First-principles data

Within DFT-HSE06, a (001)-oriented CaSb2F8 surface [C2/m] (terminated by Sb over F, from the bulk band edges) is found to have an E_vac − E_VBM of 7.5 eV.